Simulation summary

crystal; space group; case; functional; computed smallest valence-to-conduction band gap at the same k-point [eV]
YScSi2O7; C2; +5.4% shear strain between [010] and [100]; DFT-r2SCAN; 5.591